CsPb2F5 in I4/mmm | r2SCAN meta-GGA | harmonic average of the effective mass of holes over crystal directions 0.884 m0